Calculated properties

When gaseous IrCl2Br2 (name: dibromodichloroiridium) is calculated with G0W0@ωB97X-D3(BJ)//ωB97X-D3(BJ) (remark: not checked against measurements; a ground state's spin is unsure), the binding energy of occupied level 19 counted down from the HOMO, degenerate levels counted once is 14.8 eV, the binding energy of occupied level 20 counted down from the HOMO, degenerate levels counted once is 15.2 eV, the binding energy of occupied level 21 counted down from the HOMO, degenerate levels counted once is 24.7 eV, the binding energy of occupied level 22 counted down from the HOMO, degenerate levels counted once is 24.9 eV and the binding energy of occupied level 23 counted down from the HOMO, degenerate levels counted once is 25.4 eV.

We ran G0W0@ωB97X-D3(BJ)//ωB97X-D3(BJ) on gaseous RhCp(vtms) (name: (cyclopentadienyl)(vinyltrimethylsilane)rhodium) (remark: not checked against measurements) and found that its binding energy of occupied level 19 counted down from the HOMO, degenerate levels counted once is 17.6 eV, its binding energy of occupied level 20 counted down from the HOMO, degenerate levels counted once is 18.0 eV, its binding energy of occupied level 21 counted down from the HOMO, degenerate levels counted once is 18.5 eV, its binding energy of occupied level 22 counted down from the HOMO, degenerate levels counted once is 21.9 eV, its binding energy of occupied level 23 counted down from the HOMO, degenerate levels counted once is 22.5 eV and its binding energy of occupied level 24 counted down from the HOMO, degenerate levels counted once is 22.6 eV.

When gaseous Pt(NH2)(acac) (name: (acetylacetonato)(amido)platinum) is calculated with G0W0@ωB97X-D3(BJ)//ωB97X-D3(BJ) (remark: not checked against measurements), the binding energy of occupied level 19 counted down from the HOMO, degenerate levels counted once is 16.9 eV, the binding energy of occupied level 20 counted down from the HOMO, degenerate levels counted once is 18.1 eV, the binding energy of occupied level 21 counted down from the HOMO, degenerate levels counted once is 19.5 eV, the binding energy of occupied level 22 counted down from the HOMO, degenerate levels counted once is 22.8 eV, the binding energy of occupied level 23 counted down from the HOMO, degenerate levels counted once is 24.1 eV and the binding energy of occupied level 24 counted down from the HOMO, degenerate levels counted once is 24.8 eV.

We ran G0W0@ωB97X-D3(BJ)//ωB97X-D3(BJ) on gaseous RuH(hfac)(CO)2 (name: dicarbonyl(hexafluoroacetylacetonato)hydridoruthenium) (remark: not checked against measurements) and found that its binding energy of occupied level 19 counted down from the HOMO, degenerate levels counted once is 17.3 eV, its binding energy of occupied level 20 counted down from the HOMO, degenerate levels counted once is 17.7 eV, its binding energy of occupied level 21 counted down from the HOMO, degenerate levels counted once is 18.6 eV, its binding energy of occupied level 22 counted down from the HOMO, degenerate levels counted once is 18.8 eV, its binding energy of occupied level 23 counted down from the HOMO, degenerate levels counted once is 19.5 eV and its binding energy of occupied level 24 counted down from the HOMO, degenerate levels counted once is 20.6 eV.

When gaseous RhCp(OH2) (name: aqua(cyclopentadienyl)rhodium) is calculated with G0W0@ωB97X-D3(BJ)//ωB97X-D3(BJ) (remark: not checked against measurements), the binding energy of occupied level 19 counted down from the HOMO, degenerate levels counted once is 33.7 eV.

We ran G0W0@ωB97X-D3(BJ)//ωB97X-D3(BJ) on gaseous Rh(thd) (name: (2,2,6,6-tetramethyl-3,5-heptanedionato)rhodium) (remark: not checked against measurements; a ground state's spin is unsure; spin-contaminated) and found that its binding energy of occupied level 19 counted down from the HOMO, degenerate levels counted once is 15.7 eV, its binding energy of occupied level 20 counted down from the HOMO, degenerate levels counted once is 16.1 eV, its binding energy of occupied level 21 counted down from the HOMO, degenerate levels counted once is 16.5 eV, its binding energy of occupied level 22 counted down from the HOMO, degenerate levels counted once is 16.9 eV, its binding energy of occupied level 23 counted down from the HOMO, degenerate levels counted once is 17.5 eV and its binding energy of occupied level 24 counted down from the HOMO, degenerate levels counted once is 19.2 eV.

We ran G0W0@ωB97X-D3(BJ)//ωB97X-D3(BJ) on gaseous Ga(OEt)2 (name: diethoxogallium) (remark: not checked against measurements) and found that its binding energy of occupied level 19 counted down from the HOMO, degenerate levels counted once is 23.9 eV, its binding energy of occupied level 20 counted down from the HOMO, degenerate levels counted once is 26.2 eV, its binding energy of occupied level 21 counted down from the HOMO, degenerate levels counted once is 26.3 eV and its binding energy of occupied level 22 counted down from the HOMO, degenerate levels counted once is 30.2 eV.

We ran G0W0@ωB97X-D3(BJ)//ωB97X-D3(BJ) on gaseous Zr(OiPr)2 (name: diisopropoxozirconium) (remark: not checked against measurements; a ground state's spin is unsure; spin-contaminated) and found that its binding energy of occupied level 19 counted down from the HOMO, degenerate levels counted once is 37.0 eV.

When gaseous CuF(dmap) (name: (1-dimethylamino-2-propoxo)fluorocopper) is calculated with G0W0@ωB97X-D3(BJ)//ωB97X-D3(BJ) (remark: not checked against measurements), the binding energy of occupied level 19 counted down from the HOMO, degenerate levels counted once is 13.7 eV, the binding energy of occupied level 20 counted down from the HOMO, degenerate levels counted once is 13.8 eV, the binding energy of occupied level 21 counted down from the HOMO, degenerate levels counted once is 13.9 eV, the binding energy of occupied level 22 counted down from the HOMO, degenerate levels counted once is 14.1 eV, the binding energy of occupied level 23 counted down from the HOMO, degenerate levels counted once is 14.2 eV and the binding energy of occupied level 24 counted down from the HOMO, degenerate levels counted once is 14.5 eV.

We ran G0W0@ωB97X-D3(BJ)//ωB97X-D3(BJ) on gaseous TaCl4(OPh) (name: tetrachloro(phenoxo)tantalum) (remark: not checked against measurements) and found that its binding energy of occupied level 19 counted down from the HOMO, degenerate levels counted once is 18.2 eV, its binding energy of occupied level 20 counted down from the HOMO, degenerate levels counted once is 20.1 eV, its binding energy of occupied level 21 counted down from the HOMO, degenerate levels counted once is 20.4 eV, its binding energy of occupied level 22 counted down from the HOMO, degenerate levels counted once is 23.6 eV, its binding energy of occupied level 23 counted down from the HOMO, degenerate levels counted once is 24.1 eV and its binding energy of occupied level 24 counted down from the HOMO, degenerate levels counted once is 24.3 eV.

We ran G0W0@ωB97X-D3(BJ)//ωB97X-D3(BJ) on gaseous MoBr(CO)4 (name: bromotetracarbonylmolybdenum) (remark: not checked against measurements) and found that its binding energy of occupied level 19 counted down from the HOMO, degenerate levels counted once is 19.8 eV, its binding energy of occupied level 20 counted down from the HOMO, degenerate levels counted once is 23.1 eV, its binding energy of occupied level 21 counted down from the HOMO, degenerate levels counted once is 35.1 eV and its binding energy of occupied level 22 counted down from the HOMO, degenerate levels counted once is 35.9 eV.

We ran G0W0@ωB97X-D3(BJ)//ωB97X-D3(BJ) on gaseous RhCp(C4H6) (name: (butadiene)(cyclopentadienyl)rhodium) (remark: not checked against measurements) and found that its binding energy of occupied level 19 counted down from the HOMO, degenerate levels counted once is 25.4 eV and its binding energy of occupied level 20 counted down from the HOMO, degenerate levels counted once is 26.9 eV.

We ran G0W0@ωB97X-D3(BJ)//ωB97X-D3(BJ) on gaseous RhCp2 (name: bis(cyclopentadienyl)rhodium) (remark: not checked against measurements) and found that its binding energy of occupied level 19 counted down from the HOMO, degenerate levels counted once is 26.8 eV.

We ran G0W0@ωB97X-D3(BJ)//ωB97X-D3(BJ) on gaseous ScCl3(thf) (name: trichloro(tetrahydrofuran)scandium) (remark: not checked against measurements) and found that its binding energy of occupied level 19 counted down from the HOMO, degenerate levels counted once is 25.3 eV, its binding energy of occupied level 20 counted down from the HOMO, degenerate levels counted once is 26.4 eV, its binding energy of occupied level 21 counted down from the HOMO, degenerate levels counted once is 33.6 eV and its binding energy of occupied level 22 counted down from the HOMO, degenerate levels counted once is 39.6 eV.

We ran G0W0@ωB97X-D3(BJ)//ωB97X-D3(BJ) on gaseous SiMe2F(NHSiMe3) (name: fluorodimethyl(trimethylsilylamino)silane) (remark: not checked against measurements) and found that its binding energy of occupied level 19 counted down from the HOMO, degenerate levels counted once is 22.1 eV, its binding energy of occupied level 20 counted down from the HOMO, degenerate levels counted once is 22.9 eV, its binding energy of occupied level 21 counted down from the HOMO, degenerate levels counted once is 26.1 eV and its binding energy of occupied level 22 counted down from the HOMO, degenerate levels counted once is 36.2 eV.

When gaseous Fe(C4H6)(CO)2 (name: (butadiene)dicarbonyliron) is calculated with G0W0@ωB97X-D3(BJ)//ωB97X-D3(BJ) (remark: not checked against measurements; a ground state's spin is unsure), the binding energy of occupied level 19 counted down from the HOMO, degenerate levels counted once is 15.8 eV, the binding energy of occupied level 20 counted down from the HOMO, degenerate levels counted once is 15.9 eV, the binding energy of occupied level 21 counted down from the HOMO, degenerate levels counted once is 16.9 eV, the binding energy of occupied level 22 counted down from the HOMO, degenerate levels counted once is 17.8 eV, the binding energy of occupied level 23 counted down from the HOMO, degenerate levels counted once is 19.0 eV and the binding energy of occupied level 24 counted down from the HOMO, degenerate levels counted once is 20.5 eV.